Compound, Symmetry, System, Theory, Result
SrNiCuZn, "R3m, no. 160", "Al dopant on a Zn site, 1/8 substitution", vdW-DF2, density of states within about 0.4 eV of the Fermi level 0.489 states/eV per atom
CaMg2Ir, "Cmcm, no. 63", "In dopant on a Mg site, 1/16 substitution", HSE06, density of states within about 0.4 eV of the Fermi level 0.358 states/eV per atom
IrRh, R-3m, "Co substituting for Ir, 1 in 16", PBEsol, density of states within about 0.4 eV of the Fermi level 1.149 states/eV per atom; spin polarisation near the Fermi level -1.69 %; largest spin moment on one atom 1.495 μB
Ta3V2CN4, P-6m2, "neutral N vacancy (next to 6 Ta), 40-atom cell", PBEsol, density of states within about 0.4 eV of the Fermi level 0.377 states/eV per atom